the gas-phase oxidative addition TaHCp2 + N2H4 → TaH(NH2)2Cp2 by ωB97X-D3(BJ) => cleaved N-N bond distance in the product 2.61 Å, bond order (Mayer) of the cleaved nitrogen–nitrogen bond in the reaction product 0.00, equilibrium Ta-N distance of the shorter new bond in the product 2.05 Å, Mayer BO of the shorter new Ta-N bond in the product 1.23, Ta-N bond distance in the product (longer new bond) 2.15 Å, Ta-N Mayer bond order of the longer new bond in the product 0.95